sapphire (aluminum(III) oxide), point defect Ag_i, N↑ − N↓ equivalent to 1 μB at q = +2 and 0 μB at q = +1 / HISS (remark: the same atoms are lower as another defect; such values missed their lab check) / reorganisation energy λ for q = +2, starting at the q = +1 equilibrium geometry: 1.37 eV / Huang–Rhys factor in charge state +2, starting from the geometry of charge state +1: 18 / effective mode energy in charge state +2, one-dimensional +2/+1 configuration coordinate: 66 meV / reorganisation energy λ for q = +1, starting at the q = +2 equilibrium geometry: 1.49 eV / Huang–Rhys factor in charge state +1, starting from the geometry of charge state +2: 20 / effective mode energy in charge state +1, one-dimensional +2/+1 configuration coordinate: 67 meV
4H-SiC in P63mc, O on C's site next to Sc on Si's site, on the hexagonal site of C and the quasi-cubic site of Si, net spin 0 μB at charge +1 and 1 μB at charge 0 / DD-r2SCAN (remark: from an extrapolated curve; such values missed their lab check) / reorganisation energy λ for q = 0, starting at the q = +1 equilibrium geometry: 1.07 eV / Huang–Rhys factor in charge state 0, starting from the geometry of charge state +1: 25
diamond cubic elemental silicon in Fd-3m, cubic, C_Si–Cl_i complex, N↑ − N↓ equivalent to 0 μB at q = +1 and 1 μB at q = 0 / DFT (r2SCAN) (remark: such values missed their lab check) / reorganisation energy λ for q = +1, starting at the q = 0 equilibrium geometry: 0.17 eV / Huang–Rhys factor in charge state +1, starting from the geometry of charge state 0: 6.3 / effective mode energy in charge state +1, one-dimensional +1/0 configuration coordinate: 28 meV / effective mode energy in charge state 0, one-dimensional +1/0 configuration coordinate: 22 meV / luminescence band width at 0 K for capture of a hole by the defect with charge 0: 0.16 eV
α-quartz SiO2 in P3221, P on Si's site next to a vacancy of Si, net spin 0 μB at charge -1 and 1 μB at charge -2 / HISS (remark: a lower electronic state was found; one charge is never the lowest (negative U); from an extrapolated curve; such values missed their lab check) / reorganisation energy λ for q = -2, starting at the q = -1 equilibrium geometry: 4.61 eV